Simulation summary

Formula & Symmetry & System & Theory & Remark & Substitution energy [eV] \\
\hline
monoclinic SnHf$_3$O$_8$ & P2 & substitutional In impurity at the Hf site (site 1 of 3), 1 of 6 replaced & r2SCAN & doubtful & 8.30 \\